We ran r²SCAN on ThBi₂PbSi₃O₁₂ (No. 198) and found that its density is 6.67 g/cm³, its energy above competing phases is 29 meV/atom and its cohesive energy is 5.82 eV/atom.
We ran r²SCAN on Al₅CuWTa (No. 25) and found that its density is 7.87 g/cm³, its energy above competing phases is 59 meV/atom, its cohesive energy is 4.95 eV/atom and its states at Fermi level is 0.24 per eV per atom.
We ran r²SCAN on Mn5Si3-type Zr₅Si₃ (No. 193) and found that its density is 5.81 g/cm³, its energy above competing phases is 22 meV/atom, its cohesive energy is 6.17 eV/atom and its states at Fermi level is 0.37 per eV per atom. Experiment gives it a density of 6.04 g/cm³ (X-ray).
When AlGeAs (No. 44) is calculated with r2SCAN+rVV10, the density is 4.22 g/cm³, the energy above competing phases is 105 meV/atom and the cohesive energy is 3.92 eV/atom.
We ran GGA-PBEsol on Rh₃Ru (No. 166) and found that its density is 12.64 g/cm³, its energy above competing phases is 13 meV/atom and its states at Fermi level is 1.17 per eV per atom.
We ran r²SCAN on LiGaAl2GeAs4 (R3m) and found that its density is 4.06 g/cm³, its energy above competing phases is 42 meV/atom and its cohesive energy is 3.47 eV/atom.
We ran r2SCAN+rVV10 on Bi₂CaBa₂ (No. 36) and found that its density is 5.61 g/cm³, its energy above competing phases is 1 meV/atom and its cohesive energy is 3.51 eV/atom.
We ran r²SCAN on LiAsO₃ (No. 161) and found that its density is 5.04 g/cm³, its energy above competing phases is 148 meV/atom and its cohesive energy is 4.14 eV/atom. As measured, LiAsO3 (C2/c) has a density of 3.66 g/cm³ (single crystal, pycnometry).
We ran GGA-PBEsol on LiNbGa2 (P4/mmm) and found that its density is 6.73 g/cm³ and its states at Fermi level is 0.25 per eV per atom.
When PbP₂N₄ (No. 173) is calculated with r²SCAN, the density is 6.17 g/cm³, the energy above competing phases is 27 meV/atom and the cohesive energy is 4.51 eV/atom.
When V₃Mg₂Pb₂AgO₁₂ (No. 142) is calculated with r2SCAN+U, the density is 5.86 g/cm³ and the energy above competing phases is -1 meV/atom.
When ScSbO₄ (No. 109) is calculated with r²SCAN, the density is 5.39 g/cm³, the energy above competing phases is 25 meV/atom and the cohesive energy is 5.52 eV/atom.
When SnMg₂As₂ (No. 164) is calculated with r2SCAN+rVV10, the density is 4.48 g/cm³ and the cohesive energy is 3.10 eV/atom.
We ran r²SCAN on BiInAuPt (No. 25) and found that its density is 13.05 g/cm³, its energy above competing phases is 40 meV/atom, its cohesive energy is 3.75 eV/atom and its states at Fermi level is 0.37 per eV per atom.
We ran r²SCAN on Be2PtO3 (P42/mmc) and found that its density is 8.25 g/cm³ and its cohesive energy is 5.65 eV/atom.
When Mo₂ScB₄P (No. 187) is calculated with r²SCAN, the density is 6.17 g/cm³, the cohesive energy is 6.11 eV/atom and the states at Fermi level is 0.304 per eV per atom.